scalar-relativistic MP2 run on isolated neutral P–Ca atom pair, lowest potential curve found, separated-atom asymptote set to zero (remark: not checked against measurements) finished: interatomic potential energy U(r) at r = 1 Å = 81.51 eV, interatomic potential energy U(r) at r = 1.1 Å = 52.25 eV, interatomic potential energy U(r) at r = 1.2 Å = 33.98 eV, interatomic potential energy U(r) at r = 1.3 Å = 22.61 eV, interatomic potential energy U(r) at r = 1.4 Å = 15.42 eV, interatomic potential energy U(r) at r = 1.5 Å = 10.73 eV
scalar-relativistic r2SCAN run on isolated neutral As–W atom pair, lowest potential curve found, separated-atom asymptote set to zero (remark: not checked against measurements) finished: interatomic potential energy U(r) at r = 0.8 Å = 487.6 eV, interatomic potential energy U(r) at r = 0.9 Å = 298.1 eV
scalar-relativistic MP2 run on an isolated pair of neutral Ar and Fe atoms, lowest electronic state found, relative to the separate atoms (remark: not checked against measurements) finished: interatomic potential energy U(r) at r = 2.4 Å = 0.782 eV, interatomic potential energy U(r) at r = 2.6 Å = 0.473 eV, interatomic potential energy U(r) at r = 2.8 Å = 0.284 eV, interatomic potential energy U(r) at r = 3 Å = 0.159 eV
scalar-relativistic LDA run on isolated neutral B–Cr atom pair, lowest potential curve found, separated-atom asymptote set to zero (remark: not checked against measurements) finished: interatomic potential energy U(r) at r = 1.4 Å = -0.445 eV, interatomic potential energy U(r) at r = 1.5 Å = -1.409 eV, interatomic potential energy U(r) at r = 1.6 Å = -1.879 eV
scalar-relativistic PBE0 run on isolated neutral Si–K atom pair, lowest potential curve found, separated-atom asymptote set to zero (remark: not checked against measurements) finished: interatomic potential energy U(r) at r = 0.45 Å = 883.8 eV, interatomic potential energy U(r) at r = 0.5 Å = 657.1 eV, interatomic potential energy U(r) at r = 0.6 Å = 391.8 eV, interatomic potential energy U(r) at r = 0.7 Å = 254.2 eV, interatomic potential energy U(r) at r = 0.8 Å = 175.0 eV, interatomic potential energy U(r) at r = 0.9 Å = 121.7 eV
scalar-relativistic r2SCAN run on an isolated pair of neutral Ca and Tl atoms, lowest electronic state found, relative to the separate atoms (remark: not checked against measurements; lacks spin-orbit coupling, which matters here) finished: interatomic potential energy U(r) at r = 1.6 Å = 19.23 eV, interatomic potential energy U(r) at r = 1.8 Å = 9.334 eV, interatomic potential energy U(r) at r = 2 Å = 4.299 eV, interatomic potential energy U(r) at r = 2.2 Å = 1.688 eV, interatomic potential energy U(r) at r = 2.4 Å = 0.370 eV, interatomic potential energy U(r) at r = 2.6 Å = -0.226 eV
scalar-relativistic ωB97M-V run on an isolated pair of neutral Ne and Lu atoms, lowest electronic state found, relative to the separate atoms (remark: not checked against measurements) finished: interatomic potential energy U(r) at r = 1.2 Å = 32.70 eV, interatomic potential energy U(r) at r = 1.3 Å = 21.41 eV, interatomic potential energy U(r) at r = 1.4 Å = 13.94 eV, interatomic potential energy U(r) at r = 1.5 Å = 9.060 eV, interatomic potential energy U(r) at r = 1.6 Å = 5.910 eV, interatomic potential energy U(r) at r = 1.8 Å = 2.609 eV
scalar-relativistic LDA run on isolated neutral B–Re atom pair, lowest potential curve found, separated-atom asymptote set to zero (remark: not checked against measurements) finished: interatomic potential energy U(r) at r = 0.2 Å = 5992.7 eV, interatomic potential energy U(r) at r = 0.25 Å = 3646.6 eV, interatomic potential energy U(r) at r = 0.3 Å = 2379.0 eV, interatomic potential energy U(r) at r = 0.35 Å = 1612.2 eV, interatomic potential energy U(r) at r = 0.4 Å = 1119.3 eV, interatomic potential energy U(r) at r = 0.45 Å = 795.4 eV